First-principles data

gas-phase oxidative addition TaHCp2 + HBr → TaH2Cp2Br by r²SCAN-D4//ωB97X-D3(BJ) (remark: the same calculation in ωB97M-V missed its lab check on transition metals' reaction enthalpies; strong spin-orbit coupling is left out) => 298 K reaction enthalpy -203.9 kJ mol⁻¹
product complex of the gas-phase protolysis TaH2Cp2I + HI → TaHCp2I2 + H2, singlet by PBE0-D3(BJ)//ωB97X-D3(BJ) (remark: not checked against measurements) => relative enthalpy ΔH at 298 K (isolated reactants taken as zero) -74.3 kJ mol⁻¹
fluorinated rutile GeO2(110), with 5.6 terminal F and 5.6 bridging F per nm², band of the symmetric Ge-F stretch of F bonded to two Ge (6 modes per cell), 1.1 nm² cell by rev-vdW-DF2 (remark: not checked against measurements) => infrared intensity I⊥ (per cell, field perpendicular to the surface plane) 61 km/mol
periclase (magnesium monoxide), substitutional Ga impurity at the Mg site next to interstitial H, in its lowest form at each charge by HSE06 hybrid DFT (remark: it may have changed its form; not checked against measurements) => change in defect formation energy at +2% biaxial strain in the (001) plane, most favorable orientation, charge state 0 -404 meV
Ti–O bond cleavage in Ti(OH)₃-OTi(OH)₃ (a cluster model of TiO₂) by HF in aqueous solution, 2 further explicit waters, etchant at 1 mol/L, a path on which the metal first binds the new group by ωB97M-V/SMD//B3LYP-D4 (remark: this method missed its lab check; the change with temperature is unreliable; the metal has fewer neighbors than in many solids, so may react far more easily than its film; the metal may hold too few waters; ωB97M-V's barriers on metals are below measured ones; forms with a further bridge, which can be much lower, were left out) => maximum Gibbs energy rise from the reactants or any minimum to a later transition state at 80 °C 55.0 kJ mol⁻¹, per-bond log10 TST rate (rate in s⁻¹) for 1 M etchant at T = 80 °C 4.7
Ti2N (P42/mnm), Ga migration by the interstitial mechanism by RPBE on r²SCAN geometries (remark: not checked against measurements) => Em along [001] 0.09 eV, migration barrier in all three dimensions 2.16 eV, formation energy of the highest transition state for Ga migration, referenced to bulk Ga 3.96 eV
Ti substituted for Si at the coincidence heterointerface between (110)-oriented tetragonal MoSi₂ and (0001)-oriented β-Si₃N₄, one solute atom per 0.53 nm², matched at 3:1 surface cells, rotated by 29.9°, Si3N4 strained by 3.1% and 2.8% by DFT (PBEsol) (remark: the same calculation in r2SCAN missed its lab check; an idealized interface, with no sites tried inside the Si3N4; the fracture surfaces are metastable) => free-surface minus interface segregation energy per solute atom (Rice-Wang, negative = embrittling), with the solute on the MoSi₂ fracture surface 0.49 eV
otherwise H-covered Si(110), band of the twist of GeH2 bonded to Ge and Si (one mode per cell) at the reacting site after the step Ge2H6(g) → Ge2H5* + H* (at two bonded surface atoms (bare Si and bare Si)), 1.3 nm² cell by DFT (PBEsol) (remark: the product may have lower forms) => ν̃_harm 611 cm⁻¹
C2 on Al/Co-terminated CoAl(110) with 14.3 preadsorbed Al atoms/nm², 0.91 nm² cell by r²SCAN+rVV10//rev-vdW-DF2 (remark: the same calculation in rev-vdW-DF2 missed its lab check on clean surfaces; an adsorbed state may be short-lived; the program warned about an electronic state; the slab's lower magnetic state isn't used) => weakening of adsorption relative to the clean surface (positive if weaker) 0.37 eV
amorphous HfO2 on amorphous In2O3, added N atom (bonded to 2 In at 2.08 to 2.11 Å and 2 Hf at 2.12 to 2.20 Å; 0.3 Å into the amorphous In2O3 from the interface) at an O vacancy with 2 N in place of 2 O beside it (charge +2; 0.6 Å into the amorphous In2O3 from the interface) in a stack by HSE06 ΔSCF (remark: atoms' shifts narrowly missed their lab check; one small model of the interface; includes a wider rearrangement of the stack) => N 1s BE vs. amorphous In₂O₃ VBM (calibrated to one measured line) 393.66 eV
C3≡Si• + CH₃ near the polar-face SiO₂/4H-SiC interface, 0.8 Å into the 4H-SiC from interface 1, the Si face, (0001), of 4H-SiC against SiO2 by HSE06 hybrid DFT (remark: one site in one model; shallow levels aren't counted; a lower structure may be missing; its depth differs with its charge) => charge state stable throughout the bandgap of 4H-SiC 0.00 e
Te-doped AlSb (F-43m, 2.7×10²⁰ cm⁻³, 1.56% of Sb sites substituted), periodic array of neutral dopants, at the undoped r2SCAN+rVV10 lattice, no spin-orbit coupling by LAK on r²SCAN geometries (remark: not checked against measurements) => energy of the L-point electron valley measured from the conduction-band edge, without doping 0.216 eV, conduction valley shift (EL − Ec)_doped − (EL − Ec)_undoped -0.003 eV, energy separation of the Γ valley from the lowest conduction band minimum in the undoped crystal 0.706 eV, doping-induced change in the conduction valley offset EΓ − Ec 0.004 eV
gaseous CdBr2 in the saturated vapor over solid CdBr2, layered structure, space group P63mc, 2 formula units per primitive cell by rev-vdW-DF2 (remark: this method missed its lab check on differences between like compounds; melting and decomposition are ignored; this functional's sublimation energies depend on the pseudopotentials) => amount fraction at the temperature at which the equilibrium vapour pressure is 1 Torr 1
the reaction CO* → C* + O* on Al-terminated γ-TiAl(110) precovered with 17.5 Al per nm², 1.37 nm² cell by r²SCAN+rVV10//rev-vdW-DF2 (remark: the same calculation in rev-vdW-DF2 missed its lab check on clean surfaces' barriers; the slab's lower magnetic state isn't used) => activation barrier relative to the adsorbed reactant 0.08 eV, reverse activation barrier from the separately adsorbed products 1.90 eV, transition-state energy relative to the gas-phase reactant -0.62 eV, change in transition-state energy from the clean surface, with both energies relative to the gas 0.69 eV
(101) surface of α-cristobalite SiO₂ bearing 2.4 trimethylsiloxy and 2.4 OH groups per square nanometer, surface C atom (bonded to 3 H, and to Si of the adsorbate; 1.1 Å below the adsorbate-free surface's top heavy atom) beside reacted SiCl2 (turned into CH3Cl2Si (with CH3 from the slab, on Si)), coverage 0.61 per nm² by PBEsol ΔSCF on r²SCAN+rVV10 geometries (remark: its lab check passed, but had no case like this; one of several forms of this termination; other products may be lower) => C 1s binding energy (referenced to the vacuum level of the adsorbate-free surface, calibrated to one measured line) 288.97 eV
SiH₄* ⟶ SiH₃* + H* on a 10.1 nm⁻² F-precovered, Si-terminated PtSi(011) surface (b < a < c), 1.58 nm² cell by harmonic transition-state theory on optB88-vdW//rev-vdW-DF2 (remark: the same calculation in rev-vdW-DF2 missed its lab check on clean surfaces' barriers; the surface itself rearranges; the layer rearranges into a lower form than its reference; an adsorbed state may be short-lived; it may split as it lands; the layer has a lower arrangement that the search missed; counts from the reactant's rearranged layer; the top may be too high, as its layer is in a higher form than the reactant's; may include a further rebuilding of the surface; the barrier may be too low, as DFT didn't follow the whole path) => decadic logarithm of the forward rate coefficient in s⁻¹ at 200 °C -0.4, decadic logarithm of the forward rate coefficient in s⁻¹ at 300 °C 1.4, decadic logarithm of the forward rate coefficient in s⁻¹ at 400 °C 2.7